DFT results

Task: estimate the r2SCAN meta-GGA result for Ba$_2$ScSbO$_6$ in Fm$\bar{3}$m, #225.
Answer: electronic dielectric constant 4.20, lowest Γ-point optical vibrational wavenumber 120 cm-1 and ω$_{max}$(Γ) with LO–TO splitting 748 cm-1